Calculated properties

| Formula | Symmetry | Method | Calculated band gap [eV] |
|---|---|---|---|
| Tl2SiF6 | Fm-3m, No. 225 | HSE06 | 6.05 |
| Ca2ZrS4 | Cmmm, No. 65 | HSE06 | 2.43 |